Calculated properties

Q: What does GGA-PBE give for NaCoZr2Cl11 [C2/m, monoclinic]?
A: The ρ_calc is 2.755 g cm⁻³, the mean nearest-neighbour distance is 2.494 Å, the cell length a is 11.16 Å, the length of lattice vector b is 8.287 Å, the unit cell dimension c is 9.448 Å and the conventional unit cell angle β is 115.5 degrees.

Task: estimate the LDA result for TiRuPb [P-62m] (at 2 GPa).
Answer: calculated VBM–CBM gap 0.00 eV

Q: What does vdW-DF-cx give for SnVS3Se [P3m1] (at 6 GPa)?
A: The atomic volume is 17.9 Å^3/atom.

Task: estimate the GGA-PBE result for PdNi7Si8 [Pm, monoclinic] (+0.5% (010) biaxial strain).
Answer: longest Si bond length in the first coordination shell 2.784 Å and (010) out-of-plane strain -0.864 %

Task: estimate the GGA-PBEsol result for Cd4TeS3 [P-43m, cubic] ([111] axis strained uniaxially by +0.8%).
Answer: atomic volume 27.0 Å^3/atom

Q: What does GGA-PBEsol give for PbAlGeH [P3m1, trigonal] (uniaxially strained by +3% along [0001], zero transverse strain)?
A: The density of states within about 0.2 eV of the Fermi energy is 0.126 states/eV per atom, the energy relative to the unstrained structure is 2.672 meV per atom and the uniaxial stress (+ tensile, − compressive) is 1.485 GPa.

Task: estimate the GGA-PBE result for Mn2HgTe3 [I-4m2, tetragonal] (ferromagnetic) (remark: doubtful).
Answer: density of states within about 0.4 eV of the Fermi energy 0.301 states/eV per atom and DOS spin polarization near EF -24.85 %

Q: What does MACE-MPA-0 (machine-learned potential) give for Ba2OsInO6 [Fm-3m] (remark: not the ground state)?
A: The enthalpy of formation is -2.06 eV/atom.